First-principles data

O-covered Ir(111) (0.25 ML, fcc sites, 2×2), Br atom (bonded to 3 Ir of the surface; Br-surface Ir 2.54 to 2.80 Å) of reacted SiBr4 (split into Br2Si (on Ir and O) and 2 × Br (on Ir)), coverage 0.98 per nm²; r2SCAN on r2SCAN+rVV10 geometries (remark: other products may be lower); Bader charge of Br (ground state): -0.19 e; Bader charge of Br (with the core hole, counting its charge): 0.12 e; adsorbate's gain of Bader electrons with the core hole (which overstates the charge transfer): 0.75